Calculations on the splitting of surface-bound CH$_{3}$CH(CH$_{3}$)OH into surface-bound CH$_{3}$CH(CH$_{3}$)O and H on the molybdenum (110) surface already carrying 2.3 cyclopentadienyl ligands per square nanometer (1.75 nm² cell) with harmonic transition-state theory on optB88-vdW//rev-vdW-DF2 (remark: the same calculation in rev-vdW-DF2 missed its lab check on clean surfaces' barriers; may be too fast, as any rise to the separated fragments isn't counted) yield a log10 of the forward rate constant in s⁻¹ (200 °C) of 12.0, a log10 of the forward rate constant in s⁻¹ (300 °C) of 12.1 and a log10 of the forward rate constant in s⁻¹ (400 °C) of 12.3. With HSE06, we obtain for Zr on Si's site next to interstitial F in alpha-quartz SiO2 in P3221 (charge 0, spin 1/2, about C1 symmetry, nucleus: Si with 4 O at 1.61 to 1.63 Å, 3.53 Å from the atom with the most spin) a net spin on the atom (in its Voronoi cell) of 0.000 electrons. Calculations on In on Hf's site next to Nb on Hf's site in monoclinic HfO2 in P21/c (charge -1, spin 1/2, about C1 symmetry, nucleus: Hf with 7 O at 2.04 to 2.24 Å, 4.05 Å from the atom with the most spin) with HSE06 (remark: hardly checked against measurements for such a metal; the isotropic part lacks core polarization) yield a principal ¹⁷⁷Hf hyperfine value (smallest in size) of 4.24 MHz, a principal ¹⁷⁷Hf hyperfine value (middle in size) of 4.35 MHz and a principal ¹⁷⁷Hf hyperfine value (largest in size) of 5.77 MHz. With r2SCAN, we obtain for a Ga atom (bonded to 5 O; 3.63 Å from the defect) at an O vacancy holding two H (charge +2; as one H on metal and a hydroxyl; the missing O was bonded to 3 In and 1 Zn; nearest metals In at 2.1 Å, In at 2.1 Å, Zn at 2.5 Å, In at 2.6 Å and Zn at 3.2 Å) in a-InGaZnO (In:Ga:Zn = 2:1:3) (remark: not checked against measurements; a learned potential made the glass; without the cell's charged background, about 0.2 eV higher per unit of positive charge; with the core hole its sign may differ) an initial-state Ga 1s binding-energy shift (relative to its element's mean in the defect-free film) of 0.10 eV and an initial-state Ga 1s binding-energy shift (relative to the same atom without the defect) of 0.21 eV. Calculations on ferroelectric orthorhombic (Pca2_1) Hf$_{0.5}$Zr$_{0.5}$O$_{2}$(111) sandwiched between short-circuited Rh(111) electrodes (10 cation planes thick, ordered alloy, fcc Rh strained to fit the film, abrupt single-domain model, polarization counted from cubic fluorite) with TASK on r2SCAN+rVV10 geometries (remark: the same calculation in HSE06 missed its lab check) yield an electron barrier (interface that the polarization points away from) of 2.47 eV, an electron barrier (interface that the polarization points toward) of 2.58 eV, a hole barrier (interface that the polarization points away from) of 2.86 eV and a hole barrier (interface that the polarization points toward) of 2.75 eV. With PBEsol ΔSCF on r2SCAN+rVV10 geometries, we obtain for a C atom (bonded to H, 2 C and Hf; one of 5 alike) of intact adsorbed HfCp(NMe2)3 on Si(100)-(2×1), with one F on each dimer atom (coverage 0.85 per nm²) (remark: its lab check passed, but had no case like this; partly dissociated, with a bond stretched by over 18%; at best metastable, as a reacted form is lower) a core-level C 1s binding energy (from the vacuum level of the adsorbate-free surface, calibrated to one measured line) of 290.60 eV. Calculations on the elementary step CH$_{3}$OH* + Br* → CH$_{3}$O* + HBr* on W(110) with rev-vdW-DF2 (remark: not checked against measurements) yield a reaction energy (each species adsorbed separately) of 1.02 eV. Calculations on a freestanding 1.82 nm thick membrane with (110) surface orientation, made of titanium disilicide in Cmcm (32 atomic layers, both faces Si-terminated and cut 0.40 Å above the next Si layer) with PBEsol on rescaled r2SCAN geometries yield a density of states at the Fermi level of 0.330 states/(eV atom). With r2SCAN, we obtain for a nearest-neighbor Mg$_{\mathrm{Al}}$–C$_{\mathrm{O}}$ pair in alpha-alumina (in its lowest form at each charge) (remark: the supercell may bias an open shell's anisotropy; not checked against measurements) a lowest principal value of the elastic dipole (positive if it expands the crystal) (charge 0) of 7.7 eV, a middle principal value of the elastic dipole (positive if it expands the crystal) (charge 0) of 13.8 eV and a highest principal value of the elastic dipole (positive if it expands the crystal) (charge 0) of 23.9 eV. Calculations on thermal ALD of HfSi on Si-terminated HfSi(210) (axes b < c < a) from HfCp2Cl2, then SiH3Cl (doses: 10 Pa for 2 s then 100 Pa for 10 s, with 5 s purges) with a mean-field microkinetic model on optB88-vdW//rev-vdW-DF2 (worse than guessing on published processes) (remark: this model missed its lab check; the model has no sink for the precursor's carbon, so any that stays limits growth; no growth of HfSi, with solid SiC favoured; that may be false, as this functional puts deposition too far uphill) yield a net Hf growth per cycle (100 °C) of 0.00 atoms/nm², a net Si growth per cycle (100 °C) of 0.00 atoms/nm², a net Hf growth per cycle (200 °C) of 0.00 atoms/nm², a net Si growth per cycle (200 °C) of 0.00 atoms/nm², a net Hf growth per cycle (300 °C) of 0.00 atoms/nm² and a net Si growth per cycle (300 °C) of 0.00 atoms/nm². With HSE06, we obtain for Ti-substituted Al site in an a-Al$_{2}$O$_{3}$ stack with TiN(001) electrodes on both sides and 5.2 more O per square nanometre (9.4 Å from the electrode's outer plane at interface 1, in the amorphous Al2O3, at a site bonded to 4 O, 8.6×10¹³ per cm²) (remark: one site in one model) a charge state at the electrode's Fermi level of 1 e, a number of Bader electrons that the electrode gains from the defect of 0.36, a length of the Ti atom's shortest bond, to O of 1.780 Å and a Bader charge of the Ti atom of 2.37 e. Calculations on Fe$_{\mathrm{N}}$ in ditantalum nitride in P$\bar{3}$1m (the lowest of the inequivalent sites, rich limits set by the pure elements or spontaneous vacancies, ignoring other compounds) with PBEsol on r2SCAN geometries (remark: not checked against measurements) yield a solution energy (Ta-rich, Fe from bulk Fe) of 3.09 eV and a solution energy (N-rich, Fe from bulk Fe) of 6.26 eV.